First-principles data

Task: estimate the PBE+D3(BJ) result for Pt2SSe3 (C2/m).
Answer: ΔE_f -0.4 eV/atom

Q: What does SCAN give for PbGa (Pm-3m)?
A: The ΔE_f is 0.2 eV/atom.

Q: What does DFT (LDA) give for Cd6SSe3Te2 (P3m1)?
A: The ΔE_f is -0.5 eV/atom.

Task: estimate the MS2 result for Ba2CuTe3 (P-6) (remark: doubtful: it includes the strain energy of another functional's geometry).
Answer: ΔE_f -0.8 eV/atom

Task: estimate the DFT-PBE result for Ti2CuAl (Pmmm).
Answer: ΔE_f -0.2 eV/atom

Task: estimate the PET-MAD-S 1.6 (machine-learned potential) result for VN (P6_3/mmc).
Answer: ΔE_f -1.3 eV/atom
Experimentally, VN (Fm-3m) has a formation enthalpy of -1.126 eV/atom (298 K).

Task: estimate the DFT-r2SCAN result for Co2PdNi2 (R-3m) (remark: doubtful: it includes the strain energy of another functional's geometry).
Answer: ΔE_f 0.1 eV/atom

Task: estimate the PBE+D3(BJ) result for TaMoS4 (P-6m2).
Answer: ΔE_f -1.1 eV/atom

Q: What does PBE+D3(BJ) give for Li2HOI (Pnma) (remark: doubtful: it includes the strain energy of another functional's geometry)?
A: The ΔE_f is -1.6 eV/atom.

Task: estimate the DFT-PBEsol result for In3O4Cl (P4/mmm).
Answer: ΔE_f -1.3 eV/atom

Q: What does DFT-PBEsol give for Hg3SeTe2 (C222)?
A: The ΔE_f is -0.2 eV/atom.

Q: What does PET-OMat-S (machine-learned potential) give for Al3As2Sb (P3m1)?
A: The ΔE_f is -0.3 eV/atom.

Q: What does DFT-PBEsol give for SnGeO4 (Pnc2)?
A: The ΔE_f is -1.7 eV/atom.

Q: What does DFT-r2SCAN give for Hf3ZrO8 (P4/mmm)?
A: The ΔE_f is -3.7 eV/atom.

Task: estimate the RPBE result for TaMnNiAl (F-43m).
Answer: ΔE_f -0.3 eV/atom

Task: estimate the DFT-PBEsol result for inverse spinel MgGa2O4 (Imma).
Answer: ΔE_f -2.3 eV/atom